Simulation summary

According to a collision-limit estimate on r2SCAN-D4//PBE0-D3(BJ), the gas-phase reaction AlMeCl2 → AlCl2 + Me (remark: not checked against measurements) has a log10 of an upper bound on the high-pressure rate constant in s⁻¹ (200 °C) of -18.2, a log10 of an upper bound on the high-pressure rate constant in s⁻¹ (300 °C) of -11.9 and a log10 of an upper bound on the high-pressure rate constant in s⁻¹ (400 °C) of -7.6.